DFT results

[PBE0-D3(BJ)//ωB97X-D3(BJ)] gas-phase dissociative electron attachment e⁻ + Et2S2 → CH3CHSSCH2CH3 + H⁻, parent molecule: diethyl disulfide (remark: not checked against measurements): thermochemical threshold at 0 K = 3.22 eV
[rev-vdW-DF2] the reaction HCOOH* → COOH* + H* on Mo(110) precovered with 2.7 CH2CHCH2 per nm², 1.12 nm² cell (remark: this method missed its lab check on clean surfaces' barriers): intrinsic activation energy of the surface step, from the adsorbed reactant = 0.18 eV, transition-state energy relative to the separately adsorbed products = 0.95 eV, transition-state destabilisation relative to the clean surface, both energies referenced to the gas (positive = less stable) = 0.14 eV